Q: What does r2SCAN give for tetragonal O6RuTeZn [P42nm, #102]?
A: The Zn RMS displacement per axis at 298 K is 0.070 angstrom, the Ru RMS displacement per axis at 298 K is 0.050 angstrom, the Te RMS displacement per axis at 298 K is 0.050 angstrom and the O RMS displacement per axis at 298 K is 0.073 angstrom.

Task: estimate the r2SCAN result for Ag 3d core electrons in hexagonal AgLuSi [P-62m, #189] (reference: silver, in space group 225).
Answer: EB referred to the Fermi level 369.06 eV, ΔBE 0.76 eV, core-level shift in the initial-state approximation 0.85 eV and final-state contribution to the core-level shift -0.10 eV

Task: estimate the r2SCAN result for orthorhombic FOSm [Pnma, #62] (at 300 kelvin).
Answer: frequency below which phonons contribute 50% of κL in 100 nm grains 81 cm^-1 and frequency below which phonons contribute 90% of κL in 100 nm grains 313 cm^-1

Task: estimate the r2SCAN + spin-orbit coupling result for holes in AlGeO3 [P-31m].
Answer: largest ratio of power factor to scattering time at 300 K 8.8 ×10¹⁰ W/(m K² s), largest ratio of power factor to scattering time at 600 K 29 ×10¹⁰ W/(m K² s) and largest ratio of power factor to scattering time at 900 K 47 ×10¹⁰ W/(m K² s)